Computed values

According to PBE+U, monoclinic Cs2Rb4Fe2O5 (cesium rubidium iron oxide) (C2/m) has a max. atomic spin moment m_s of 3.650 μ_B.

According to DFT-PBEsol, Ga6AsSb5 (Pm) (on the lattice of In6AsSb5) (remark: doubtful) has a DOS within ~0.4 eV of E_F of 0.105 states/eV per atom.

At the DFT-PBEsol level, hexagonal Zn3Ag3AsP2 (P-6) shows a volume of 16.7 A^3/atom.

According to DFT-PBE, a sheet of InGaSSe (+4.8% uniaxial strain in its plane, at right angles to a shortest lattice vector, other dimensions held) has a theoretical E_g^dir of 1.195 eV.

According to LDA (VWN), hexagonal WVS4 (tungsten vanadium sulfide) (P-6m2) has a magnetic moment per atom of 0.04 μB/atom.

According to PBE0@PBE, tetragonal NaLaHfSnO6 (I-4) (-1.6% [110] uniaxial strain) has a theoretical energy band gap of 7.03 eV.

According to PW91, β-Ge3N4 (P6_3/m) (remark: doubtful) has a directionally averaged hole effective mass (harmonic mean) of 6.748 m₀.

According to DFT-PBEsol, orthorhombic Zr2GeSiSe8 (Pmmm) has a ΔH_f of -0.60 eV/atom.

At the DFT-PBEsol level, InAlO3 (R32) (on the lattice of InGaO3) (remark: doubtful) shows a directionally averaged hole effective mass (harmonic mean) of 1.892 m₀.

At the DFT-PBEsol level, rhombohedral In3GaPAs3 (R3m) (+1.5% [11-20] uniaxial strain) shows a volume of 26.3 A^3/atom.

According to DFT-PBEsol, hexagonal Ga3V3N8 (gallium vanadium nitride) (P-6) has a cell length a of 8.138 Å, a unit-cell edge length c of 3.134 Å, a mass density of 4.379 g/cm3, an average nearest-neighbor distance ⟨d_NN⟩ of 1.790 Å, a minimum first-shell coordination distance d_min of Ga of 1.834 Å and a longest Ga–X distance (X = first-shell neighbor) of 1.988 Å.

According to DFT-PBE, hexagonal SiSn (P6_3/mmc) has a mass density of 5.291 g/cm3, an average nearest-neighbor distance ⟨d_NN⟩ of 2.850 Å, a cell length a of 3.907 Å, a unit-cell edge length c of 6.969 Å and a shortest distance between tin and a neighbouring atom of 2.850 Å.

According to DFT-PBEsol, hexagonal Zr4AlInN2 (zirconium aluminum indium nitride) (P-6m2) has a ΔH_f of -1.23 eV/atom.

At the DFT-r2SCAN level, monoclinic Zn3Mg3N4 (zinc magnesium nitride) (P2/m) shows a directionally averaged hole effective mass (harmonic mean) of 0.438 m₀.

At the PET-MAD-S 1.6 (machine-learned potential) level, a sheet of ZnGeCl6 shows a ΔH_f of -1.08 eV/atom.

According to PBE+D3+SOC, rhombohedral MgGeN2 (R-3m) has a directionally averaged hole effective mass (harmonic mean) of 0.669 m₀.